Bi$_{2}$InSbTe$_{6}$, point defect S$_{Te}$ (site 2 of 6) in a sheet, 1 in every 12 substituted
functional: HSE06@PBE
calculated maximum bandgap in the neighbourhood of the Fermi energy: 0.729 eV
calculated HOMO-LUMO energy gap ΔE$_{HL}$: 0.729 eV

Pd$_{2}$Al$_{3}$ (C2/m, monoclinic), at a (11$\bar{2}$0) biaxial strain of -1.5%
functional: r2SCAN
D(E) averaged from about 0.4 eV below to about 0.4 eV above E$_{F}$: 0.230 states/eV per atom

SnSi$_{2}$Ge$_{3}$ (P3m1, trigonal), point defect S$_{Ge}$ (next to 1 Ge and 3 Sn), 1 in every 12 substituted
functional: r2SCAN
D(E) averaged from about 0.4 eV below to about 0.4 eV above E$_{F}$: 0.213 states/eV per atom

CrTe, (10-10) film, about 10 Å thick, with Se for the outermost Te
functional: LDA
vacuum work function: 4.51 eV

Ni$_{2}$GaSb (Pmn2$_{1}$, orthorhombic)
functional: PBEsol
atomic volume: 14.8 Å³ per atom

ordered Zr$_{0.5}$Ti$_{0.5}$Si (Pmc2$_{1}$, orthorhombic), (010) facet, t$_{film}$ = 5.1 Å
functional: PBEsol
vacuum work function: 3.98 eV

rhombohedral ordered Mg0.5Zn0.5Sn0.5Ge0.5O3 (R3)
functional: PBE+D3(BJ)
remark: doubtful: it includes the strain energy of another functional's geometry
ΔE$_{f}$: -1.89 eV per atom

RbAuIBr$_{2}$ (P$\bar{1}$, triclinic), point defect Rb$_{i}$[0], relative to the pure elements, supercell of 30 atoms
functional: PBEsol
ΔE$_{f}$: -2.01 eV

VO2 (Pnma), (001) surface, 12.6 Å film
functional: PBEsol
vacuum work function: 4.55 eV
experimental value: VO2 (P21/c): work function = 4.81 eV

NbAl$_{12}$ (Im$\bar{3}$, cubic), point defect V$_{Al}$[0], in the aluminum-rich limit, using a cell of 26 atoms
functional: PBEsol
remark: doubtful
ΔE$_{f}$: 1.58 eV

MgO (Fm-3m), N substituting for O, 1 in 16
functional: PBEsol
net spin magnetic moment per cell: 1 μ_B
largest on-site spin moment: 0.525 μ_B

TiPdSi2 (Pmn21), (100) surface, 7.8 Å film
functional: PBEsol
nearest-neighbor distance averaged over all atoms: 2.494 Å
slab thickness between the outermost nuclei: 6.082 Å
minimum distance between any two atoms: 2.449 Å